Computed values

gallium phosphide [P63mc] | HSE06 | calculated E_g^dir 2.42 eV | calculated E_g (with SOC) 2.20 eV [lab value: GaP (F-43m): smallest direct gap 2.88 eV (0 K, optical absorption); GaP (phase not stated): band gap 2.26 eV (indirect, p-type)]
TiTaVC3 [P3m1] | r2SCAN | formation energy -0.74 eV per atom
InGaSe3 [R3m] | r2SCAN+rVV10 | mean atomic volume 25.2 A^3/atom
Ti3B2C2 [R-3m] | phonons alone in r2SCAN, at 300 K | electron λ_mfp (300 K, r2SCAN) 26.9 nm
Cs5As6F [P-6m2] | r2SCAN+rVV10 | bulk modulus B 15 GPa
Zn11(CN2)10(OH)F [Imm2] | r2SCAN+rVV10 | bulk modulus B 87 GPa
Cu3Al13O26H10 [R-3m] | r2SCAN | formation energy -2.42 eV per atom
Ni2(SeO3)ClF [P212121] | r2SCAN | mean atomic volume 13.3 A^3/atom
RbPrCdSe3 [Cmcm] | r2SCAN+rVV10 | density 5.12 g/cm³ | formation energy with respect to competing phases 17 meV per atom
rubidium auride [Fm-3m] | r2SCAN with independent particles and HSE06's gap, at long wavelengths | zero-frequency birefringence at the independent-particle level 0.000 | independent-particle refractive index in the long-wavelength limit 2.12
Mg2Ga4Sn (100) [I4/mmm] | r2SCAN | E_vac − E_F 4.34 eV
CsCu2NbTe4 [C2], temperature: 300, bands: hse06, carriers: electrons, doping: 19 | perturbation theory (r2SCAN) | high-frequency dielectric constant used as input to AMSET 7.2
Ba3ScBi3 [C2/m] | HSE06 | calculated bandgap energy 1.20 eV
BaGa2Al2 (001) [I4/mmm] | r2SCAN | E_vac − E_F 2.05 eV
ordered Rb0.5Na0.5AlTe2 [P4/nbm] | HSE06 | calculated bandgap energy 2.13 eV
Ti3Be2Ge2 [Immm], spin-orbit: if heavy | r2SCAN | 300 K resistivity of 8-nm-wide square nanowires from r2SCAN, corrected for spin-orbit interaction where applicable 40.0 μΩ·cm
Sc4GaO [Cmcm] | r2SCAN | 300 K resistivity of 8-nm-wide square nanowires from r2SCAN, corrected for spin-orbit interaction where applicable 103.6 μΩ·cm | r2SCAN Drude scattering time τ of electrons at room temperature, including any SOC correction 8.9 fs | phonon-limited electrical resistivity at 77 K from the Ziman formula 16.55 μΩ·cm | plasma frequency (r2SCAN, with any SOC correction) 2.36 eV | temperature coefficient of the phonon-limited resistivity at room temperature (r2SCAN, with any spin-orbit correction) 0.368 % per K | ratio of worst-direction to best-direction resistivity in r2SCAN, after any SOC correction 1.85
ScZrNi [Fmmm] | r2SCAN | magnetization M 0.00 μB/atom
HfZrO2S2 [P4mm], wavelength: 193 | HSE06 | n(193 nm, HSE06) 2.80 | HSE06 birefringence at 193 nm 0.168
Cu3Be [P4/mmm] | r2SCAN | bulk modulus B 160 GPa
CdBe2Te3 [Cmc21], pair: Be Cd | PET-MAD scaled to r2SCAN+rVV10, in a cluster expansion on structures that the potential relaxed and DFT didn't | order–disorder temperature T_OD from a cluster expansion fitted to ML-potential energies and scaled to DFT 1270 K | DFT-scaled temperature for complete loss of chemical long-range order from an MLIP cluster expansion (CE) 1350 K | antisite concentration at 1000 K from a DFT-scaled cluster expansion of a machine-learned potential 4.1 % | ordering energy from an MLIP-based cluster expansion, scaled to DFT 39 meV per atom
GeTe2Se2S6O18F6 [P-1] | G0W0@r2SCAN, before the exciton | calculated G₀W₀ quasiparticle gap (excitonic effects neglected) 3.78 eV
Nb2Mo2C3 [C2/c] | r2SCAN | formation energy -0.37 eV per atom
Pb7Mn2Si6O21 [R3c] | HSE06 | calculated E_g^dir 3.96 eV